Within DFT-PBEsol, As3CuGe2 in Cc is found to have an E_f of -0.01 eV atom⁻¹.
Within optB86b-vdW, Zr2NiAl intermetallic in Pmm2 is found to have an E_f of -0.33 eV atom⁻¹.
Within DFT-HSE06, BaSr3Pd in Pm-3m (remark: doubtful: it includes the strain energy of another functional's geometry) is found to have an E_f of -0.32 eV atom⁻¹.
Ta2AlW6Ti3 intermetallic in Imm2 was studied in vdW-DF (remark: doubtful: it includes the strain energy of another functional's geometry), where its E_f equals -0.04 eV atom⁻¹.
Ge3Sn in P3m1 was studied in PET-OMAD-S (machine-learned potential), where its E_f equals 0.07 eV atom⁻¹.
SnZrCl6 in R-3 was studied in PET-OMAD-S (machine-learned potential), where its E_f equals -1.53 eV atom⁻¹.
Within DFT-r2SCAN, MoWS6 in P4/n (remark: doubtful: it relaxed to a cell whose proportions differ from the given one's by over 8%) is found to have an E_f of -0.46 eV atom⁻¹.
Within DFT-r2SCAN, the nickel sulfide Ni3S in Cmcm is found to have an E_f of -0.16 eV atom⁻¹.
the magnesium hafnium arsenide MgHf3As4 in Pm-3m was studied in DFT-HSE06, where its E_f equals -1.00 eV atom⁻¹.
As measured, Cu2GeS3 (Cc) has a formation enthalpy of -226 kJ/mol (298 K, EMF). copper germanium sulfide in Cmc21 was studied in vdW-DF (remark: doubtful: it includes the strain energy of another functional's geometry), where its E_f equals -0.31 eV atom⁻¹.
KCaBiI6 in P312 was studied in WC, where its E_f equals -1.34 eV atom⁻¹.
Ca2SrWO6 in C2/m was studied in SCAN+rVV10, where its E_f equals -3.02 eV atom⁻¹.